DFT results

[r2SCAN+U] MnGe2O6 [P42/mnm]: net magnetic moment = 0.33 μB/atom
[r2SCAN+U] Fe₃F₈·2H₂O [P-1, triclinic]: net magnetic moment = 0.24 μB/atom
[r2SCAN+U+rVV10] CdCl2-type manganous chloride: net magnetic moment = 0.00 μB/atom
[r2SCAN] CeB2C [R-3m]: net magnetic moment = 0.00 μB/atom